First-principles data

With r2SCAN+rVV10, we obtain for the etch step Cl(g) → Cl (on its neighbour Si), with none of the surface's bonds parted (the first reaction of Cl• near the Si-Si back bond of (*Ge)(*GeCl)(*Si)SiCl) on Si0.5Ge0.5(100)(2×1) with one Cl per dimer atom (1.22 nm² cell) (remark: one random arrangement of the alloy; without the halogen atom's spin-orbit coupling) a ZPE correction to E_ads before reaction of 0.01 eV.
With r2SCAN+rVV10, we obtain for the etch step F2(g) → F (on a further Ge) + F (on a further Ge), with the surface's Ge-H parted, and Ge-H and H-F formed (the first reaction of F2 near the Ge-Ge back bond of (*Ge)GeF3; once the site has reacted with 2 HF) on Ge(111) with a monolayer of H (one on each outermost Ge atom) (1.25 nm² cell) a ΔE_ZPE of adsorption into the pre-reaction state of 0.01 eV and a zero-point vibrational energy (ZPVE) contribution to the reaction energy from isolated reactants to product of 0.08 eV.